Simulation summary

According to r²SCAN, monoclinic Pd4Au5Zn2 [P2/m, No. 10] has a volume of 16.0 Å³/atom.